First-principles data

Within r²SCAN, a (0 1 0) slab of B1 N1 Ta2 in Cmcm is found to have a work function of 2.7 eV.
A (1 1 0) slab of Al2 Fe1 Os1 Ta2 in Cmcm was studied in r²SCAN, where its work function equals 4.3 eV.
A (1 1 0) slab of Li1 Mg1 Pt2 in Fm-3m was studied in r²SCAN, where its work function equals 4.2 eV.
A (0 2 1) slab of Be2 Si1 Ta3 in Fddd was studied in r²SCAN, where its work function equals 4.5 eV.
A (10-17) slab of In3 Se2 in R-3m was studied in r2SCAN+rVV10, where its work function equals 4.6 eV.
A (1 1 0) slab of Cr2 Ga1 O5 in Cmcm was studied in r2SCAN+rVV10, where its work function equals 5.2 eV.
A (10-12) slab of C1 Ge3 Nb5 in P63/mcm was studied in r2SCAN+rVV10, where its work function equals 4.0 eV.
Within r²SCAN, a (3 1 0) slab of Hf4 N5 Ta1 in I4/m is found to have a work function of 2.3 eV.
A (1 1 1) slab of Hf2 Si2 Ta1 in P4/mbm was studied in PBEsol, where its work function equals 4.3 eV.
A (1 5 0) slab of Au1 N1 Zr2 in Cmcm was studied in r²SCAN, where its work function equals 3.5 eV.
A (1 3 1) slab of In4 Pd5 Ti1 in Cmmm was studied in r²SCAN, where its work function equals 4.3 eV.
Within r²SCAN, a (11-20) slab of Cu1 Mg2 Ni3 in R-3m (no spin) is found to have a work function of 4.1 eV.